Computed values

1. L10 FeNi: PET-OMat-S (machine-learned potential) formation energy -0.06 eV/atom